Calculated properties

Q: What does DFT-HSE06 give for Be on Si's site in 3C-SiC [F-43m] (3C polytype, charge 0, spin 1, about C2v symmetry, nucleus: Si with 4 C at 1.87 to 1.90 Å, 1.87 Å from the atom with the most spin, mean of 2 alike) (remark: the isotropic part lacks core polarization)?
A: The ²⁹Si a_iso is 11.3 MHz and the axial component b of the ²⁹Si hyperfine tensor (A∥ = a + 2b) is -0.76 MHz.